α-cristobalite SiO2(101) with 2.4 trimethylsilyl-capped oxygen atoms and 2.4 OH groups per nm², band of the rock of CH3 bonded to Si (the 2nd highest in wavenumber of 3 such; one mode per cell) at the reacting site before the step O-H* + HfCl4 → O-HfCl3* + HCl, cell covering 1.6 square nanometres by GGA-PBEsol (remark: not checked against measurements; one of several forms of this termination; less sure, as it couples to atoms that were held) → infrared band strength per cell for out-of-plane polarisation 0.2 km/mol
β-phase Si3N4 (0001) surface functionalized with chlorine at 6.0 atoms/nm² and NH at 6.0 groups/nm², etch step (*N)2(*NH)SiCl + H2O(g) → (*N)(*NH)SiCl(OH) + *NH (H2O breaking the Si-N back bond (to *N)), computational cell spanning 1.50 nm² in the surface plane by r2SCAN+rVV10 (remark: this method missed its lab check on barriers) → forward barrier from the adsorbed state 2.28 eV, barrier height relative to the separated reactants 2.11 eV, reverse activation energy 1.67 eV
Ti-doped polar orthorhombic Hf0.75Zr0.25O2 (Pca2₁) with Ti on 3.12% of cation sites, stress-free, one SQS (Hf23Zr8TiO64), homogeneous switching, polar layers become spacers and spacers become polar by r²SCAN (remark: the same calculation in r2SCAN+rVV10 missed its lab check; another path to the same state is lower; real films switch at far lower fields) → theoretical intrinsic coercivity from the steepest slope of the polarization-reversal path, forward 14.0 MV/cm, intrinsic Ec from the steepest slope of the path (backward) 13.8 MV/cm
alpha-Al2O3 [R-3c], chromium on the aluminum site (CrAl), charge -2, spin 5/2, about C3 symmetry, nucleus: Al with 6 O at 1.80 to 2.10 Å, 2.87 Å from the atom with the most spin, mean of 3 alike by PBEsol on HSE06 geometries (remark: the isotropic part lacks core polarization) → isotropic component of the aluminum-27 hyperfine interaction 1.32 MHz, ²⁷Al anisotropic hyperfine constant b (A∥ = a + 2b) 0.79 MHz
monoclinic Ga2O3, calcium-vacancy pair (CaGa–VGa), charge -1, spin 1/2, on the Ga site with 4 O at a mean 1.84 Å and the Ga site with 6 O at a mean 2.00 Å, about C1 symmetry, nucleus: Ga with 4 O at 1.80 to 1.97 Å, 2.71 Å from the atom with the most spin by PBEsol on HSE06 geometries (remark: the isotropic part lacks core polarization) → isotropic hyperfine parameter a(⁶⁹Ga) -46.6 MHz, Ga-69 dipolar hyperfine constant A_dip (A∥ = A_iso + 2A_dip) -1.75 MHz
Ag-doped Σ7 (321)[-111] symmetric tilt grain boundary of fcc Rh, occupying Rh lattice sites, 1.23 solutes per nm² by r2SCAN + Landauer transport (remark: this method missed its lab check on pure metals' clean boundaries; may not be converged) → additional specific resistance due to the solute 0.008 fΩ m², Sharvin-corrected specific resistance 0.511 fΩ m², ⟨R⟩, average electron reflection probability 54.1 %, area-normalized Landauer conductance 1.059 ×10¹⁵ S/m²
wurtzite GaN, phosphorus-beryllium pair (P_N–Be_i), charge +2, Cs symmetry, local vibrational mode: the 5th highest of 6, in a phonon gap by r²SCAN (remark: its lab check passed, but had no case like this) → vibrational frequency in the harmonic approximation 452 cm⁻¹
orthorhombic Sb2Se3 [Pnma], magnesium on the antimony site (MgSb), 4c Wyckoff site, 6 Se neighbors at an average of 2.95 Å, chemical potentials referenced to the elemental phases (Δμi = 0) by HSE (remark: not checked against measurements) → E_form (EF at midgap) -1.73 eV, favoured charge state with the Fermi energy at the middle of the band gap -1 e, formation energy E_f of the defect with charge +1 for a Fermi level at the top of the valence band -1.80 eV, formation energy E_f of the defect with charge -1 for a Fermi level at the top of the valence band -1.00 eV